Within the study of adsorption in HSE06+D4 (starting from r²SCAN's structures), the (100) face of HfZr₃O (Pm3̄m) is found to have a ΔE_ads of H (HSE06-D4) of -1.02 eV.